formula  system  theory  remark  result
α-quartz SiO$_{2}$(0001) with a silanol number of 9.7 OH/nm² (all geminal)  etch step (*O)2SiF2 + H2O(g) + H2O(g) → (*O)SiF2(OH) + *OH + H2O(g) (H2O breaking the Si-O back bond, with a second H2O as the proton's relay), 1.44 nm² cell  HSE06-D3(BJ)//r2SCAN+rVV10  not checked against measurements; a better way to the gas may need less  desorption energy E$_{des}$ of the volatile product 0.58 eV
Si(110) with a single hydrogen atom chemisorbed on each first-layer silicon atom  etch step (*Si)(*SiH)2SiH + HBr(g) → (*Si)(*SiH)2SiBr + H2(g) (HBr replacing H), 1.25 nm² cell  rev-vdW-DF2//r2SCAN+rVV10  not checked against measurements; includes a rearrangement after desorption  desorption energy E$_{des}$ of the volatile product -0.75 eV
Mo(110) with 0.9 F/nm² on the terrace  etch step *MoF3 + *F → MoF4(g) (the Mo is an adatom, and takes F from the terrace), 1.12 nm² cell  RPBE//r2SCAN+rVV10  not checked against measurements; a structure isn't fully relaxed; the open-shell product is less sure  desorption energy of the gas-phase product from its most stable adsorbed configuration found 2.74 eV
non-crystalline Si$_{3}$N$_{4}$ with surface concentrations [NH$_{2}$] = 4.3 nm⁻² and [NH] = 4.3 nm⁻²  etch step (*N)2(*NH)SiF + HF(g) + H2O(g) → (*N)(*NH)SiF2 + *NH + H2O(g) (HF breaking the Si-N back bond (to *N), with H2O as the proton's relay), at the Si that starts bonded to F at 1.61, N at 1.70, N at 1.78 and N at 1.82 Å, whose 1.78 Å bond breaks, 1.16 nm² cell  r2SCAN+rVV10  not checked against measurements; a better way to the gas may need less; its edge-sharing tetrahedra may be unusually reactive; one patch of a glass that a learned potential made; one site of one small amorphous model; the surface is metastable, as it has a lower form  desorption energy E$_{des}$ of the volatile product 0.58 eV
chlorinated α-Al2O3(0001), with 5.1 terminal Cl and 5.1 bridging OH per nm²  etch step *AlCl + *OH + HCl(g) → *AlCl-Cl + H2O(g) (HCl turning OH into H2O), 1.37 nm² cell  ωB97M-V//r2SCAN+rVV10  not checked against measurements; includes a rearrangement after desorption; the product is barely a minimum  desorption energy of the product molecule -0.24 eV
(110) face of rutile TiO$_{2}$ without adsorbates  etch step *OH + *OH → *O + H2O(g) (H2O forming from OH and a neighbouring OH; once the site has reacted with 2 HBr), 1.15 nm² cell  RPBE//r2SCAN+rVV10  not checked against measurements; a better way to the gas may need less; sensitive to the slab's thickness  desorption energy of the product molecule 0.75 eV
H-covered Si(001)-2×1, with its top two layers of Ge  reaction H* + H* → H2(g) (recombinative desorption; both atoms leave one Ge atom) with both atoms from the first of two neighbouring top atoms that aren't dimerised (GeH-H and GeH-H), 2.36 nm² cell  HSE06-D3(BJ)//r2SCAN+rVV10  not checked against measurements; includes a rearrangement after desorption  desorption energy E$_{des}$ (gaseous product) -0.14 eV
Re(0001) with 3.8 F/nm² on the terrace  etch step *ReF3 + *F → ReF4(g) (the Re is an adatom, and takes F from the terrace), 1.05 nm² cell  RPBE//r2SCAN+rVV10  not checked against measurements; the open-shell product is less sure; the path was followed in a higher electronic state  desorption energy of the product molecule 2.35 eV